Simulation summary

RuCu3Al5 intermetallic (space group I-4m2), uniaxial strain ε = +2.4% along [100] by OFR2 → electronic DOS in a window of about ±0.2 eV centered on the Fermi energy 0.485 states/eV per atom
WMoIr2Co4 intermetallic (space group Amm2), +1% (001) biaxial strain, out-of-plane dimension fixed by r²SCAN → electronic DOS in a window of about ±0.2 eV centered on the Fermi energy 0.506 states/eV per atom, spin polarisation of the electronic states near the Fermi level 12.24 %, largest single-site spin moment (m_max) 1.226 μB
Sc4ZrFe5 intermetallic (space group P4/mmm), external pressure of 6 GPa by AM05 → electronic DOS in a window of about ±0.2 eV centered on the Fermi energy 1.175 states/eV per atom, largest single-site spin moment (m_max) 1.560 μB
palladium tantalum fluoride PdTaF6 (space group Fm-3m) by SCAN (remark: doubtful: the average over energy may be far from the value at the Fermi level itself, and can even change the other way) → electronic DOS in a window of about ±0.2 eV centered on the Fermi energy 1.086 states/eV per atom